SiH4 on acac-precovered Mo(321) (1.8 acac/nm²) (1.67 nm² cell, acac: acetylacetonate) was studied in rev-vdW-DF2 (remark: an adsorbed state may be short-lived; it may split as it lands; the layer has a lower arrangement that the search missed), where its shortest bond from adsorbate Si to surface Mo equals 2.57 Å, its shortest bond from adsorbate H to surface Mo equals 1.80 Å and its longest Si-H bond length within the adsorbate equals 1.86 Å. SiBrI2* on tetragonal MoSi2(110) (Mo/Si termination) was studied in rev-vdW-DF2 (remark: some starts fell apart, so it may be short-lived), where its shortest bond from adsorbate Si to surface Mo equals 2.47 Å, its shortest bond from adsorbate Si to surface Si equals 2.83 Å, its shortest bond from adsorbate I to surface Mo equals 2.86 Å, its Br-Si bond length within the adsorbate equals 2.27 Å and its longest Si-I bond length within the adsorbate equals 2.86 Å. SiI2CH3 adsorbed on Si-terminated Mo5Si3(110) was studied in rev-vdW-DF2 (remark: some starts fell apart, so it may be short-lived), where its shortest bond from adsorbate Si to surface Mo equals 2.50 Å, its shortest bond from adsorbate Si to surface Si equals 2.85 Å, its shortest bond from adsorbate I to surface Mo equals 2.90 Å, its C-H bond length within the adsorbate equals 1.10 Å, its C-Si bond length within the adsorbate equals 1.89 Å and its longest Si-I bond length within the adsorbate equals 2.65 Å.